Simulation summary

Calculations on thermal ALD growth of Ir on Ir(111) from alternating pulses of [Ir(Me-amd)(CO)2] and N2O (doses: 10 Pa for 2 s then 100 Pa for 10 s, with 5 s purges, Me-amd: N,N'-dimethylacetamidinate) with a mean-field microkinetic model on r2SCAN+rVV10//rev-vdW-DF2 (worse than guessing on published processes) (remark: this model missed its lab check; the model has no sink for the precursor's carbon, so any that stays limits growth; no growth of Ir, with solid C favoured; that may be false, as this functional puts deposition too far uphill; not yet steady) yield a net per-cycle Ir growth at 100 °C of 0.033 atoms/nm².
Calculations on a thermal ALD recipe for IrSi (pulse order: IrCl3, Si3H8) on IrSi(011) with Si surface termination (b < a < c cell) (doses: 10 Pa for 2 s then 100 Pa for 10 s, with 5 s purges) with a mean-field microkinetic model on RPBE//rev-vdW-DF2 (worse than guessing on published processes) (remark: this model missed its lab check; growth from the precursor alone may be false; some by-products' volatility is assumed; saturation is unsure, as dense layers rebuild the surface; unlimited, CVD-like growth from an endless supply of gas, off the film's composition) yield a net per-cycle Ir growth at 200 °C of 170 atoms/nm², a net per-cycle Si growth at 200 °C of 0.00 atoms/nm², a net per-cycle Ir growth at 300 °C of 9400 atoms/nm², a net per-cycle Si growth at 300 °C of 0.60 atoms/nm², a net per-cycle Ir growth at 400 °C of 84000 atoms/nm² and a net per-cycle Si growth at 400 °C of 2.9 atoms/nm².